When Mg₂In₄Ge₂AsP₇ (Cm) (carriers: electrons, level: amset, length: 16, thickness: 5, oxide: 1, gates: 2, supply: 0.7, off: -8) is calculated with DFT (r2SCAN), the inverse subthreshold slope of the n-channel FET is 67 mV per decade, the n-MOSFET drain-induced barrier lowering is 43 mV/V, the μn along the channel is 1660 cm2/V·s and the polar optical phonon scattering rate of channel electrons is 8.2 per ps. When Ga2AsTe (P-3m1) (carriers: electrons, level: amset-hse06, length: 16, thickness: 5, oxide: 1, gates: 2, supply: 0.7, off: -8) is calculated with hybrid DFT (HSE06) (remark: with a gap too narrow to bar tunnelling), the inverse subthreshold slope of the n-channel FET is 70 mV per decade and the n-MOSFET drain-induced barrier lowering is 57 mV/V.